MnLi$_2$TeO$_6$ in #5 by PBEsol -> lowest optical phonon at the zone centre (negative if imaginary) -52.67 cm⁻¹